rhombohedral double perovskite Ba2BiSbO6
functional: r2SCANh
magnetic moment per atom: 0.00 μ_B/atom

Na6O(SO4)2 in Fm-3m
functional: DFT-r2SCAN
magnetic moment per atom: 0.00 μ_B/atom

orthorhombic LaGa in Pnma, no. 62
functional: DFT-r2SCAN
magnetic moment per atom: 0.00 μ_B/atom

monoclinic Rb4Mn3Br12 in C2/m, no. 12
functional: r2SCAN+U+rVV10
remark: the magnetic order is undecided
magnetic moment per atom: 0.16 μ_B/atom

orthorhombic ZrI2Cl in Pmm2, no. 25
functional: r2SCAN+rVV10
magnetic moment per atom: 0.00 μ_B/atom

tetragonal Ac2MgSb4 in P-4m2, no. 115
functional: DFT-r2SCAN
magnetic moment per atom: 0.00 μ_B/atom

trigonal Hf4Sn3Te3S8 in P3, no. 143
functional: r2SCAN+rVV10
magnetic moment per atom: 0.00 μ_B/atom

rhombohedral RePt3 in R-3m, no. 166
functional: DFT-r2SCAN
magnetic moment per atom: 0.00 μ_B/atom